Simulation summary

| Crystal | Space group | System | Theory | Remark | Result |
|---|---|---|---|---|---|
| orthorhombic AuAgCaBa | Amm2 | - | r²SCAN | - | electric field gradient Vzz at Au -16.6 ×10²¹ V/m²; asymmetry parameter η of the Au EFG tensor 0.72 |
| orthorhombic Mg₂Ca₃Ba₂ | Cmmm | - | r²SCAN | - | ρ × λ (worst axis) 130 ×10⁻¹⁶ Ω m² |
| orthorhombic SnAu₂BaSe₄ | I222 | 197Au Mössbauer spectrum | r2SCAN+rVV10 | - | Mössbauer quadrupole splitting of gold -4.27 mm/s; electric field gradient Vzz at Au -40.2 ×10²¹ V/m²; asymmetry parameter η of the Au EFG tensor 0.08 |
| cubic Sn₂Ag₃Si₃P₆ | I4̄3m | Se substitutional on P (Se_P) | HSE06 | - | ε(+1/-1) − Ev 0.36 eV; Ec − ε(+1/-1) 0.15 eV |
| orthorhombic PtGd₃ | Pnma | - | r²SCAN | - | electric field gradient Vzz at Pt 29.7 ×10²¹ V/m²; asymmetry parameter η of the Pt EFG tensor 0.42 |
| cation-ordered orthorhombic zinc titanium nitride | - | - | r²SCAN | - | polaron-renormalized electron effective mass 1.5 m0 |
| Na2Tl2IrO6 | C2/m | - | r²SCAN | - | Curie point 235 K; magnon bandwidth W 368 meV |
| tetragonal BeZnTe₂ | I4̄2d | mobile electrons | HSE06+SOC | - | maximum PF/τ at room temperature 13 ×10¹⁰ W/(m K² s); maximum PF/τ at 600 K 52 ×10¹⁰ W/(m K² s); maximum PF/τ at 900 K 100 ×10¹⁰ W/(m K² s) |
| tetragonal Bi₂Ba₄O | I4mm | - | HSE06+SOC | - | undoped Seebeck coefficient at 600 K in the density-of-states scattering model -1 uV/K; undoped Seebeck coefficient at 900 K in the density-of-states scattering model 5 uV/K |
| trigonal Ir₂Ba₄O₉ | P3̄m1 | - | r²SCAN | - | electric field gradient Vzz at Ir -6.02 ×10²¹ V/m²; asymmetry parameter η of the Ir EFG tensor 0.00; magnitude of e²qQ/h at the Ir site 119 MHz; highest ν_NQR(Ir) 59.4 MHz |
| tetragonal rutile tin dioxide | - | Cu at an interstitial site (Cuᵢ) | r2SCAN with HSE06 band edges | - | ε(+3/+2) − Ev 0.35 eV; ε(+1/0) − Ev 2.81 eV |
| MnSbO4 | I41md | - | r2SCAN+U | - | calculated E_gap 0.27 eV |
| monoclinic AlTaO₄ (aluminum tantalate) | C2/m | O self-interstitial (Oᵢ) | r2SCAN with HSE06 band edges | further charges may be stable | ε(+2/+1) − Ev 0.13 eV |
| monoclinic AuLa₃C | C2/m | - | r²SCAN | - | E_f -0.46 eV/atom |
| tetragonal TaO₂ (tantalum dioxide) | I4₁/a | p-type carriers | HSE06+SOC | - | maximum PF/τ at room temperature 6.1 ×10¹⁰ W/(m K² s); maximum PF/τ at 600 K 16 ×10¹⁰ W/(m K² s); maximum PF/τ at 900 K 21 ×10¹⁰ W/(m K² s) |
| orthorhombic HfO₂ (hafnium oxide) | Pca2₁ | Bi substitutional on Hf (Bi_Hf) | r2SCAN with HSE06 band edges | further charges may be stable | ε(+1/-1) − Ev 2.05 eV; Ec − ε(+1/-1) 4.03 eV |